Calculated properties

- AgCrZrS4 (space group P2/m, #10): PBE heat of formation -0.9 eV per atom
- WSiC2 (space group P3m1, #156): SevenNet-0 (machine-learned potential) heat of formation 0.1 eV per atom
- Cs2KNi3F9 (space group P63/mmc, #194): PBE+U heat of formation -2.6 eV per atom
- LaNi2GaSi (space group I4mm): RPBE (remark: doubtful: it includes the strain energy of another functional's geometry) heat of formation -0.6 eV per atom